When Li$_2$BeTiO$_4$ (Pc, No. 7) is calculated with DFT (r2SCAN), the first-step Li extraction capacity is 398 mAh/g and the Li capacity of the first reduction step is 80 mAh/g.